surface reaction cyclo[C(CH3)(NCH3)N(CH3)SiH](a) → SiHC(CH3)(NCH3)2(a) on the Ni(111) facet by r²SCAN+rVV10//rev-vdW-DF2 (remark: not checked against measurements) -> energy change of the surface reaction, each species adsorbed on its own 0.62 eV
acidic Ge–Si hydrolysis (cluster: GeH2(OH)-SiH3, model for: SiGe, etchant: aq. H3O⁺), direct mechanism with no adduct intermediate, 3 additional explicit waters, etchant concentration 1 mol/L by ωB97M-V/C-PCM//B3LYP-D4 (remark: this method missed its lab check; the change with temperature is unreliable; probably too high, as the hydronium must stay beside the bond; ωB97M-V's barriers for Ge and SiGe are far above those from measured etch rates) -> log₁₀(k_TST/s⁻¹) per bond (80 °C, [etchant] = 1 M) -20.3, log₁₀(k_TST/s⁻¹) per bond (160 °C, [etchant] = 1 M) -16.0
barium titanate (space group P4mm), tetragonal perovskite phase, stretched along [101] under uniaxial stress by r2SCAN (remark: in r2SCAN the structure is unstable, or nearly so, even before it's strained; past the peak, where the crystal may have given way) -> interatomic distance of the most elongated Ti-O neighbor pair at 12.8% strain in tension 3.023 Å
amorphous oxide of Ga and Zn in the atomic ratio 5:1, O atom (of a hydroxyl; neighbours Ga at 1.92 Å (which has 4 O), Ga at 1.95 Å (5 O); H at 0.993 Å; 0.99 Å from the defect) at interstitial H (charge +1; as a hydroxyl; nearest metals Ga at 2.3 Å, Ga at 2.4 Å, Ga at 2.7 Å, Ga at 2.9 Å and Ga at 3.0 Å), convolved with a 1 eV broadening function, energies calibrated on the observed peak of ZnO by r²SCAN with a full core hole (remark: such values missed their lab check; a learned potential made the glass) -> O K-edge absorption threshold (taken at a cross-section of 0.25 Mb) 534.15 eV, absorption-weighted mean photon energy ⟨E⟩ at the O K edge from 528 to 548 eV 539.58 eV, O K-edge XAS peak position (1st of 2 peaks) 535.8 eV, hν at the 2nd of 2 O K-edge absorption maxima 538.4 eV
HZO (space group Pc), Y-on-Zr substitution neighboring H in an interstitial position, polar orthorhombic phase, Hf and Zr in alternate (001) planes, charge -1, spin 1/2, about C1 symmetry, nucleus: Zr with 7 O at 2.11 to 2.28 Å and 1 H at 2.50 Å, with the most spin by r²SCAN on HSE06 geometries (remark: hardly checked against measurements for such a metal; this charge is never the stable one; much of the isotropic part may be the PAW potential's error; the isotropic part is numerically unsure by about 3 MHz; the orbital term is left out, and may be large; the isotropic part lacks core polarization; in a test radical the isotropic part was over 25% off the all-electron value) -> ⁹¹Zr isotropic hyperfine coupling constant 34.0 MHz
a-InGaZnO (In:Ga:Zn = 1:1:2), In atom (bonded to 5 O; 3.01 Å from the defect) at interstitial H (charge -1; as H on metal; nearest metals Zn at 1.7 Å, Zn at 1.8 Å, Zn at 2.8 Å, Zn at 3.0 Å and In at 3.0 Å) by HSE06 on r²SCAN geometries (remark: such values missed their lab check, which had only other elements; a learned potential made the glass; usually not the lowest form at this charge) -> quadrupole coupling constant C_Q of ¹¹⁵In 312 MHz
amorphous oxide of In and Zn in the atomic ratio 1:1, O atom (bonded to 2 In and 2 Zn; 3.76 Å from the defect) at an O vacancy (charge +2; the missing O was bonded to 1 In and 2 Zn; nearest metals Zn at 2.0 Å, Zn at 2.1 Å, In at 2.2 Å, Zn at 3.4 Å and Zn at 3.6 Å) by r2SCAN (remark: not checked against measurements; a learned potential made the glass; without the cell's charged background, about 0.2 eV higher per unit of positive charge; with the core hole its sign may differ) -> initial-state O 1s core-level binding energy shift relative to the O average in the defect-free film 0.32 eV, initial-state O 1s core-level binding energy shift relative to the same atom in the defect-free structure 0.22 eV
ceria (CeO2) (space group Fm-3m), B on Ce's site by HSE06 (remark: r2SCAN misplaces the host's 4f levels; the host's gap may be too narrow; not checked against measurements) -> (+1/+3) thermodynamic transition level above the valence band edge 1.62 eV, (+1/+3) thermodynamic transition level below the conduction band edge 2.01 eV, (-1/+1) thermodynamic transition level above the valence band edge 1.68 eV, (-1/+1) thermodynamic transition level below the conduction band edge 1.95 eV
diffusive transport of sulfur along the Σ3[1-10](111) symmetric tilt GB in iridium (fcc) by r2SCAN (remark: this method missed its lab check; the defect probably lies lower away from the boundary) -> minimum activation energy over directions, referenced to bulk diffusion -0.12 eV, lowest grain-boundary diffusion activation energy relative to bulk, including the segregation energy -0.33 eV
4H-SiC (space group P63mc), Mg on Si's site next to interstitial C, in its lowest form at each charge by HSE06 (remark: not checked against measurements) -> E_f(strained) − E_f(unstrained) for q = -1 at E_F = E_VBM, hydrostatic ΔV/V_0 = -1.5% 387 meV, E_f(strained) − E_f(unstrained) for q = -1 at E_F = E_VBM, hydrostatic ΔV/V_0 = +1.5% -381 meV, strain-induced shift in formation energy under -2% in-plane biaxial strain on (001), q = -1, E_F = E_VBM 949 meV, strain-induced shift in formation energy under +2% in-plane biaxial strain on (001), q = -1, E_F = E_VBM -1146 meV, formation energy at -1% strain under [100] uniaxial stress relative to the unstrained crystal, charge state -1, energetically most favourable orientation, Fermi level at the valence band maximum 63 meV, formation energy at +1% strain under [100] uniaxial stress relative to the unstrained crystal, charge state -1, energetically most favourable orientation, Fermi level at the valence band maximum -384 meV
alpha-alumina, Ge-on-Al substitution neighboring a Hf-on-Al substitution, charge -1, spin 1/2, about C3 symmetry, nucleus: Al with 6 O at 1.86 to 1.99 Å, 3.33 Å from the atom with the most spin by r²SCAN on HSE06 geometries (remark: the isotropic part lacks core polarization) -> a_iso(²⁷Al) -3.77 MHz, ²⁷Al dipolar hyperfine coupling b (A_∥ = a_iso + 2b) 0.89 MHz
diamond cubic silicon (space group Fd-3m), Se at a substitutional site neighboring Te at a substitutional site, charge +1, spin 1/2, about C3v symmetry, nucleus: Si with 4 Si at 2.35 to 2.36 Å, 3.87 Å from the atom with the most spin, mean of 3 alike by r²SCAN on HSE06 geometries (remark: probably depends on the cell's size; sensitive to the k-mesh) -> integrated spin magnetization in the atom's Voronoi volume 0.010 electrons
non-polar orthorhombic (Pbcn) HfO2 with La on 6.25% of the cation sites and compensating vacancies on 1.56% of the O sites, clamped to the polar phase's (111) plane at +1% biaxial strain, in its own lowest orientation, one quasi-random Hf30La2O63 cell by r2SCAN (remark: not checked against measurements) -> ΔE relative to the polar Pca2_1 film 38.4 meV per formula unit
tungsten disilicide (space group I4/mmm), Si excess of 0.2 at.% by RPBE + dilute-defect thermodynamics (remark: the same calculation in r2SCAN missed its lab check on diffusion in compounds; a lower path may exist; may not be converged with the cell's size) -> apparent c-axis diffusion activation energy at 300 °C, Si antisite–vacancy complex mechanism, formation plus migration 6.96 eV, apparent c-axis diffusion activation energy at 300 °C, W antisite–vacancy complex mechanism, formation plus migration 11.34 eV, effective activation energy for divacancy-mediated diffusion along the c axis at 300 °C (formation + migration) 7.51 eV, effective activation energy of W interstitial diffusion along the c axis at 300 °C (formation + migration) 13.32 eV
carbon interstitial at the coincident-site interface joining Al3Sc(111) to the N-terminated WC-type TaN(0001) face, ground-state interstitial site, one solute per 0.87 nm² of interface, 1:4 surface-cell match, rotation angle 0°, TaN under -1.6% and -1.6% in-plane strain by r2SCAN (remark: not checked against measurements; an idealized interface, with no sites tried inside the TaN) -> segregation energy relative to an interstitial site in bulk Al3Sc (negative = favourable) -0.09 eV
(V_O + H) near the interface of monolayer MoS2 with an overlying amorphous Al2O3 film, 1.5 Å from interface 1 on the amorphous Al2O3 side by HSE06+D3(BJ) (remark: one site in one model) -> net magnetic moment (spin only) in charge state +1 0.00 μB, minimum bond length at the H atom (H–Al bond), charge state +1 1.700 Å, IAO charge of the H atom, charge state +1 -0.29 e
gas-phase reaction RuF5 + HBr → RuBrF4 + HF by PW6B95-D3(BJ)//ωB97X-D3(BJ) (remark: the same calculation in ωB97M-V missed its lab check on activation energies) -> ΔH‡ for the quartet channel at T = 298 K referenced to the isolated reactants -57.2 kJ/mol
tetragonal P42/nmc Hf0.5Zr0.5O2 co-doped with Y on 3.12% of cation sites and F on 1.56% of anion sites, zero stress, one Zr16Hf15YO63F special quasirandom structure (SQS) by r²SCAN+rVV10 (remark: this method missed its lab check; functionals disagree widely) -> average clamped static dielectric constant 62.9, lowest principal static dielectric constant at constant strain 18.0, intermediate principal low-frequency dielectric constant at constant strain, ionic plus electronic 82.4, largest principal static relative permittivity ε^S 88.5
clean Ru(0001) surface, band of the Ru-C stretch of C bonded to O and Ru (one mode per cell) at the reacting site after the step W(CO)6 → W(CO)5* + CO*, cell area 1.0 nm² by rev-vdW-DF2 (remark: such values missed their lab check in r2SCAN+rVV10; the product may have lower forms) -> ν̃_harm 473 cm^-1
B3 aluminum arsenide, O-on-As substitution neighboring H in an interstitial position, Cs-symmetric defect, net charge +2 by RPBE at r²SCAN's lattice -> length of the O–H bond at the defect center in a supercell of 64 lattice sites with single-k-point sampling 0.986 Å
cluster of 6 Ag atoms on α-cristobalite SiO2(101) terminated by 2.4 OSi(CH3)3 and 2.4 OH groups per square nanometer, lowest-energy isomer identified, without surface reaction by rev-vdW-DF2 (remark: the same calculation in r2SCAN+rVV10 missed its lab check; may include a change of the surface itself; an atom lies within the surface) -> excess energy per atom relative to the bulk metal 1.17 eV, per-atom atomization energy of the supported cluster, to free atoms and the bare surface 1.59 eV, E_4 + E_2 − E_N (adsorbed clusters, N the total number of atoms) 1.48 eV, E_3 + E_3 − E_N (adsorbed clusters, N the total number of atoms) 2.44 eV
a-InGaZnO (In:Ga:Zn = 4:2:3), Ga atom (bonded to 4 O; 3.23 Å from the defect) at an O vacancy (charge +2; the missing O was bonded to 1 In, 1 Ga and 1 Zn; nearest metals In at 2.3 Å, Zn at 2.7 Å, Zn at 2.7 Å, Ga at 3.2 Å and Ga at 3.4 Å) by LAK on r²SCAN geometries (remark: such values missed their lab check; a learned potential made the glass; includes a lasting rearrangement of the glass) -> ⁷¹Ga quadrupolar coupling constant C_Q -21.3 MHz
gas-phase ligand transfer Ti(N(CH3)2)4 + BCl3 -> Ti(N(CH3)2)3Cl + BCl2N(CH3)2 by ωB97X-D3(BJ) -> ΔS_r(T = 298 K, P = 1 bar) 0.3 J/(mol K), vibrational zero-point term in Δ_rH 9.3 kJ/mol
aqueous cleavage of the Si-P bond of SiH2(OH)-PH2 (a cluster model of phosphorus-doped silicon) by HF with H3O⁺, 3 additional explicit water molecules, 1 M preassociated etchant, associative pathway by ωB97M-V/SMD//B3LYP-D4 (remark: this method missed its lab check) -> electronic part (gas phase) of the Gibbs activation barrier at 25 °C -31.0 kJ/mol, continuum solvation contribution to ΔG‡ at 25 °C 23.0 kJ/mol, vibrational zero-point term in the activation Gibbs energy at T = 25 °C 9.0 kJ/mol, thermal enthalpy term ΔH‡_therm of the Gibbs energy of activation at 25 °C -0.9 kJ/mol, entropic barrier −TΔS‡ at 25 °C 52.3 kJ/mol